Computed values

With r²SCAN, we obtain for Sc2AlN3 (I4/mmm) a cell volume per atom of 10.5 Å³/atom.
Calculations on substitutional phosphorus on the silicon site (next to 4 Si) in ordered Sn$_{0.25}$Si$_{0.75}$ (R3m, no. 160) (1/21 substitution) with HSE (remark: doubtful) yield a total spin magnetic moment of the cell of 1 Bohr magnetons.